Simulation summary

crystal & symmetry & functional & electron density-of-states effective mass [mₑ] & effective density of states for electrons at T = 300 K [cm⁻³] & energy offset of the second conduction band from the first [eV] & effective hole mass [mₑ] & m_h* (DOS) [mₑ] & effective density of states at the valence band edge at 300 K [cm⁻³] \\
\hline
Y3O4Br & Cmcm, #63 & r2SCAN meta-GGA & 0.50 & 8.9e+18 & 0.43 & 2.4 & 2.3 & 9e+19 \\